## ReSi (space group P213), r2SCAN structure
r²SCAN results
product ρλ of resistivity and mean free path (constant mean free path): 13.2 ×10⁻¹⁶ Ω m²

## CH3NCCH2 on Al/Sc-terminated Al3Sc(111)
rev-vdW-DF2 results
remark: this method missed its lab check
adsorption energy (negative if bound): -2.56 eV
formation energy (against CH4(g), NH3(g) and H2(g)): 2.55 eV

## 5-layer stack of BN in Ab Ca Ab Ba Ab stacking, sites lettered from the bottom, anions in capitals
rev-vdW-DF2 results
remark: not checked against measurements
mean electrostatic potential at layer 2's atoms minus layer 1's (from the bottom): -103.1 mV
mean electrostatic potential at layer 3's atoms minus layer 2's (from the bottom): 136.0 mV
mean electrostatic potential at layer 4's atoms minus layer 3's (from the bottom): 2.9 mV
mean electrostatic potential at layer 5's atoms minus layer 4's (from the bottom): -28.4 mV

## Y(SH)⁺(g) → Y(g) + SH⁺(g)
ωB97M-V//ωB97X-D3(BJ) results
remark: not checked against measurements; an atom's spin-orbit lowering may be too small
dissociation energy at 0 K: 7.84 eV

## H-terminated In0.25Ga0.75N(000-1), reaction Mg(C5H5)2(g) + H* → MgC5H5* + C5H6(g) (exchange with a surface group; the molecule's C atom bonds to the surface group's H atom, and the rest of the molecule stays on the surface) at a surface N atom, H on three top atoms in four, 1.11 nm² cell
ωB97M-V//r²SCAN+rVV10 results
remark: not checked against measurements; a higher saddle may lie on the way; a lower path may exist; one random arrangement of the alloy
activation barrier (from the adsorbed state): 2.75 eV
transition-state energy (relative to the separated reactants): 1.45 eV
reverse barrier (from the adsorbed products): 1.92 eV
overall barrier (largest rise from any state to a later one, desorption included): 2.75 eV

## gas-phase dissociative ionization e⁻ + RhCp(CO)(OH2) → RhCp(OH2) + CO⁺ + 2 e⁻
B2GP-PLYP-D3(BJ)//ωB97X-D3(BJ) results
remark: not checked against measurements
thermochemical threshold energy at 0 K: 16.53 eV

## bare Ru(0001), reaction AlMe3 → AlMe2* + Me* (AlMe3 = trimethylaluminium) at a full inhibitor layer of (dimethylamino)trimethylsilane (bound by SiMe3(NMe2) → SiC5H14N* + ½ H2; 1.9 per nm²), 1.57 nm² cell, gas at 10 Pa
transition-state theory on rev-vdW-DF2//r²SCAN+rVV10 results
remark: not checked against measurements; from a constrained structure, not a true saddle; other bonds change too; the inhibitors move aside, over an unknown barrier; the product can fall back, so it assumes a further step that takes 1 s; the top may be a constrained point on the way into the layer; with estimated vibrations
log10 of the net rate per site in s⁻¹, ignoring competing reactions (150 °C): 0.9
log10 of the net rate per site in s⁻¹, ignoring competing reactions (250 °C): -0.2
log10 of the net rate per site in s⁻¹, ignoring competing reactions (350 °C): -2.3

## monoclinic YAl3N4 (space group Cm), Co interstitial defect, an ordered alloy
HSE results
remark: a lower state may be missing; a further charge may be stable; a charge may not be stable; this method missed its lab check
lowest stable charge: -1 e

## H-covered Si(001)-2×1, reaction H* + H* → H2(g) (recombinative desorption) at neighbouring atoms of two dimers in one row (Si-H and C-H), 2.36 nm² cell
r²SCAN+rVV10 results
zero-point correction to the activation barrier: -0.19 eV
zero-point correction to the reaction energy (to the separated products): -0.25 eV

## second intermediate in the aqueous oxidation of the Ge-H bond of GeF3-H by H2O2, 3 further explicit waters, etchant at 1 mol/L, multistep oxidation; at this point: adduct
ωB97M-V/SMD//B3LYP-D4 results
Ge-H Wiberg bond order (bond to the leaving group): 0.85
intrinsic atomic orbital charge on the central Ge: 1.53 e
intrinsic atomic orbital charge on the leaving H: -0.14 e

## elementary step CH3CH* → CH2CH* + H* on the Al-terminated (110) surface of γ-TiAl
RPBE//rev-vdW-DF2 results
remark: not checked against measurements
reaction energy (each species adsorbed separately): 0.16 eV

## monoclinic Cu5Sn2Te7 (space group C2), r2SCAN structure, axes b < c < a
r²SCAN with spin–orbit coupling + Boltzmann transport with a constant mean free path results
remark: not checked against measurements; without dispersion, so weakly bound layers or chains may lie too far apart
transverse orbital magnetoresistance Δρ/ρ (averaged over three axes, with field times mean free path at 100 T nm): 1.8 %
transverse orbital magnetoresistance Δρ/ρ (averaged over three axes, with field times mean free path at 1000 T nm): 45 %
longitudinal orbital magnetoresistance Δρ/ρ (averaged over three axes, with field times mean free path at 100 T nm): 0.91 %
longitudinal orbital magnetoresistance Δρ/ρ (averaged over three axes, with field times mean free path at 1000 T nm): 18 %

## monoclinic IGZO (InGaZnO4) (space group P2/m), substitutional Os impurity at the Ga site, Ga and Zn ordered in rows, charge +2, spin 1/2, about Cs symmetry, nucleus: Ga with 4 O at 1.87 to 1.93 Å, 3.19 Å from the atom with the most spin
HSE results
quadrupole coupling eQVzz/h of ⁶⁹Ga: 11.3 MHz
field-gradient asymmetry η: 0.84
net spin on the atom (in its Voronoi cell): -0.001 electrons
net s spin on the atom (in its PAW sphere): -0.001 electrons

## Ruddlesden-Popper Sr3Ti2O7 with 2 Ba for Sr in 2 formula units, lowest arrangement found, stress-free, space group I4/mmm
GGA-PBEsol results
remark: not checked against measurements
lowest zone-center optical phonon (24-atom cell, no LO-TO splitting): 71 cm-1
highest zone-center optical phonon (24-atom cell, no LO-TO splitting): 769 cm-1

## the reaction WH(Cp)* → W(Cp)* + H* on W(110)
rev-vdW-DF2 results
W-H distance in the transition state (breaking bond): 2.62 Å
magnitude of the transition state's imaginary frequency (rigid slab): 300 cm-1
net Bader charge on the adsorbate in the transition state: -0.29 e
zero-point correction to the forward barrier: -0.05 eV

## cubic niobium carbide (NbC) (space group Fm-3m), substitutional Cu impurity at the C site, rich limits set by the pure elements or spontaneous vacancies, ignoring other compounds
r²SCAN results
remark: not checked against measurements
solution energy (Nb-rich, Cu from bulk Cu): 2.54 eV
solution energy (C-rich, Cu from bulk Cu): 2.60 eV

## AlN(10-10) (clean surface), C atom (in C3H9Si; bonded to 3 H and Si; one of 2 alike) of reacted SiMe3Cl (split into C3H9Si (on Al and N) and Cl (on Al)), coverage 1.08 per nm²
HSE06 ΔSCF on r²SCAN+rVV10 geometries results
remark: its lab check passed, but had no case like this; other products may be lower
core-level C 1s binding energy (from the vacuum level of the adsorbate-free surface, calibrated to one measured line): 288.81 eV

## gaseous HfCp2(OH)⁻, singlet, anion of: bis(cyclopentadienyl)(hydroxo)hafnium
ωB97X-D3(BJ) results
remark: more diffuse functions might bind the anion more; the ion is at best metastable
Hirshfeld charge on the Hf atom: 0.30 e
least positive Hirshfeld charge on one cyclopentadienyl ligand: -0.51 e
most positive Hirshfeld charge on one cyclopentadienyl ligand: -0.47 e
Hirshfeld charge on the hydroxo ligand: -0.32 e

## α-cristobalite SiO2(101) with mixed OSiMe3/OH termination (2.4 and 2.4 nm⁻², respectively), etch step (*O)Si(CH3)3 + HBr(g) → (*O)SiBr(CH3)2 + CH4(g) (HBr replacing CH3), 1.63 nm² cell
RPBE//r²SCAN+rVV10 results
remark: not checked against measurements
adsorption energy before reaction (negative if bound): 0.53 eV
reaction energy (from the separated reactants to the separated products): -1.06 eV
reaction energy (from the separated reactants to the separated products, at the best site found): -1.19 eV
reaction energy (from the separated reactants to the adsorbed products, before desorption): -0.80 eV
desorption energy of the gaseous product: -0.27 eV

## hexagonal ZrOsGe (space group P-62m), r2SCAN structure
GGA-PBEsol results
ballistic conductance per area (across the (0001) plane): 0.753 ×10¹⁵ S/m²
ballistic conductance per area (across the (10-10) plane): 0.252 ×10¹⁵ S/m²
ballistic conductance per area (across the (11-20) plane): 0.250 ×10¹⁵ S/m²
ballistic conductance per area (across the (10-11) plane): 0.662 ×10¹⁵ S/m²

## cassiterite (tin dioxide), substitutional Ge impurity at the Sn site, neutral, 1e20 defects/cm³
HSE06 (partly with r²SCAN force constants) + T-matrix and Boltzmann transport results
remark: the same calculation in r2SCAN missed its lab check
mean phonon-defect scattering rate from the force-constant change alone (1.5 THz): 0.15 ns⁻¹
mean phonon-defect scattering rate from the force-constant change alone (2 THz): 0.47 ns⁻¹
mean phonon-defect scattering rate from the force-constant change alone (3 THz): 3.3 ns⁻¹
mean phonon-defect scattering rate from the force-constant change alone (4 THz): 14 ns⁻¹
mean phonon-defect scattering rate from the force-constant change alone (6 THz): 26 ns⁻¹
mean phonon-defect scattering rate from the force-constant change alone (8 THz): 59 ns⁻¹

## zinc-blende InP (space group F-43m), Ge on P's site, in its lowest form at each charge
r²SCAN results
transition level above valence band (0/-1): 0.12 eV
pressure coefficient of the transition level's height above the valence band (0/-1): -2 meV/GPa
pressure coefficient of the transition level's depth below the conduction band (0/-1): 88 meV/GPa
measured: InP (zincblende, F-43m): defect level above the valence band 210 meV (for Ge, acceptor)

## zincite (zinc oxide), substitutional N impurity at the O site
HSE results
remark: not checked against measurements
emission width at 300 K (hole capture at charge -1): 0.49 eV

## oxygen vacancy in amorphous In–Ga–O (In:Ga = 1:1), mean over sites
r²SCAN results
remark: a learned potential made the glass; not checked against measurements
lowest single-hop barrier (charge +2, the vacancy moves): 0.70 eV